Computed values

Ru (No. 194), Ag_Ru at a basal <a>-type edge dislocation, Burgers vector 1/3⟨11-20⟩, line along ⟨1-100⟩, glide plane (0001), one defect per 9.3 Å of line
functional: GGA-PBEsol
distance between Ag and its closest neighboring atom at the core: 2.59 Å
Löwdin atomic charge of Ag at the dislocation core: 0.48 e
separation between the most favourable binding site and the centre of the dislocation core: 1.8 Å
Voronoi excess volume of its most favourable core site before segregation: 8.9 %